Simulation summary

1T-vanadium(IV) sulfide, -1% (101̄0) biaxial strain by rev-vdW-DF2 => density of states within about 0.2 eV of the Fermi energy 0.712 states/eV per atom, mean carrier speed at the Fermi energy 3.246 10⁵ m/s, energy difference ΔE with respect to the unstrained lattice 1.524 meV/atom, half-trace of the in-plane stress tensor (compression negative) -1.346 GPa